First-principles data

C8H6Cl4 (P-1, no. 2), at the lattice parameters of C8H6Br4 by HSE06+D3(BJ) (remark: doubtful) -> mh* (harmonic average over directions) 3.714 m₀